## wurtzite AlN [P63mc], P on Al's site, net spin 1 μB at charge -3 and 0 μB at charge -4
DD-r²SCAN results
remark: one charge is never the lowest (negative U); an unsure charge correction
generalized coordinate change ΔQ, charge states -3/-4: 1.49 amu^½ Å
largest shift in atomic position between the relaxed -3 and -4 charge states: 0.21 Å

## 4H-SiC [P63mc], substitutional Mg on the Si site neighboring substitutional B on the C site, on the quasi-cubic site of C and the quasi-cubic site of Si, net spin 2 μB at charge +1 and 1 μB at charge 0, in a metastable form at charge 0
HISS results
remark: one charge is never the lowest (negative U)
generalized coordinate change ΔQ, charge states +1/0: 1.03 amu^½ Å
largest shift in atomic position between the relaxed +1 and 0 charge states: 0.09 Å